[LDA] rutile-structured TiO2 with 2 aluminum substituted for titanium and 1 missing oxygen atom per 8 formula units, P1 configuration, lowest in energy of those found, (101) film with biaxial strain η = -2%, ideal rutile setting, single domain at T = 0 K and constant strain (remark: the same calculation in r2SCAN+rVV10 missed its lab check; r2SCAN+rVV10 missed a lab check of how strain shifts anatase's soft mode; undoped rutile TiO2 comes out much too soft): polarization induced by 1 MV/cm (normal to the film, in the softer sense) = 5.02 μC/cm², energy density stored at 1 MV/cm (normal to the film, in the softer sense) = 2.51 J/cm³
[r2SCAN+rVV10 with PBEsol's Born charges and ε∞] rutile-structured TiO2 with 2 aluminum substituted for titanium and 1 missing oxygen atom per 16 formula units, monodomain (110) epilayer, +2% biaxial strain, most stable arrangement identified, sp. gr. Cm, ideal rutile crystal axes a ≤ b, constant-strain conditions at 0 K (remark: this method missed its lab check; the rutile cell can't hold a distortion that may lower it; for one orientation of the dopants; the cell is polar, so this may be a frozen ferroelectric's response; r2SCAN+rVV10 missed a lab check of how strain shifts anatase's soft mode; undoped rutile TiO2 comes out much too soft): polarization induced by 1 MV/cm (normal to the film, in the softer sense) = 4.50 μC/cm², energy density stored at 1 MV/cm (normal to the film, in the softer sense) = 2.24 J/cm³